DFT (r2SCAN) gives MnCoF6 [R-3] (remark: not the ground state) a ΔHf of -2.55 eV atom⁻¹.

DFT (PBEsol) predicts that Hf₄InC₂As [P6̄m2] has a lowest q = 0 optical phonon frequency ν_opt (minus sign if imaginary) of 61.43 1/cm, a ρph(300 K) in the ab plane of 16.68 μΩ cm, a c-axis resistivity due to electron-phonon scattering at 300 K of 51.42 μΩ cm, an electron-phonon coupling constant λ of 0.332 and an electronic MFP λe (T = 300 K) of 7.928 nm.

DFT (PBEsol) gives Ta₂SiGe [Cmmm] a ΔHf of -0.21 eV atom⁻¹.

DFT (PBEsol) gives MgCd₃SeTe₃ [Amm2] a calculated density of 5.283 g/cm3, a mean NN distance of 2.711 Å, an a of 4.515 Å, a lattice constant b of 9.014 Å, a unit-cell parameter c of 12.72 Å and an average of the 4 shortest interatomic distances from the Cd site of 2.763 Å.

rSCAN gives dihafnium sulfide (Hf₂S) [P6₃/mmc] (+2.4% (101̄0) biaxial strain) a theoretical band gap of 0.00 eV.

DFT (PBEsol) predicts that BeAg₂GeS₄ [I4̄] (strained +1.12% in shear between [110] and [001]) has a static dielectric constant κ of 10.2.

hybrid DFT (HSE06) gives SrPtGe₃ [I4mm] a density of states within about 0.2 eV of the Fermi energy of 0.285 states/eV per atom.

GFN1-xTB (tight binding) predicts that Sn₃Si₂Ge [Imm2] has a K0 of 65 GPa.